compound & space group & case & theory & result \\
\hline
Ca$_2$InN & Cmcm, No. 63 & - & DFT-PBEsol & phonon-limited resistivity along the most conductive direction at 300 K 51.13 μΩ cm; ratio of the resistivity along the least conductive direction to that along the most conductive 42.90; ρ$_{ph}$(77 K) from Ziman's resistivity formula 18.39 μΩ cm; phonon-limited TCR at 300 K 0.346 % per K; Drude scattering time τ at 300 K 7.0 fs; plasma frequency (PBEsol) 2.90 eV \\
ordered In$_{0.5}$Al$_{0.5}$P & P$\bar{4}$m2, No. 115 & - & a calculation of effective masses (r2SCAN on HSE06's structure, without spin-orbit coupling) & electron effective mass for density of states calculations 0.75 mₑ; DOS effective mass m$_d$* for holes 1.08 mₑ; avg. m$_h$* 0.47 mₑ; minimum interband spacing to the next-higher band over near-edge electron states 0.00 eV; smallest principal value of the conduction-band effective mass tensor 0.31 mₑ; maximum directional electron effective mass 0.52 mₑ \\
Sc2Ni2Tl & Cmmm & - & DFT-r2SCAN & incompressibility 96 GPa \\
Hf2CuGe4 & Cmcm & (111) surface & DFT (LDA) & electron work function 4.5 eV \\
ScNiSn & Pnma, No. 62 & (100)-oriented surface, no spin & DFT-r2SCAN & electron work function 2.9 eV \\
Dy$_4$MgS$_7$ & C2/m, No. 12 & - & BSE on r2SCAN & S K-edge XLD 0.07 Mb; E$_{CBM}$ − E$_{peak}$ for the first S K-edge XANES peak (BSE) -4.2 eV \\
Ce$_2$CoSi$_2$ & C2/m, No. 12 & (20$\bar{1}$)-oriented surface & DFT-r2SCAN & γ$_{surf}$ 0.9 J m⁻² \\
chalcopyrite AgInS$_2$ & - & - & DFT-r2SCAN & shear modulus μ 15 GPa; Young's modulus of elasticity 41 GPa \\